DFT results

Al3 Np1 (space group Pm3̄m) by PBEsol+SOC => calculated bandgap energy 0.0 eV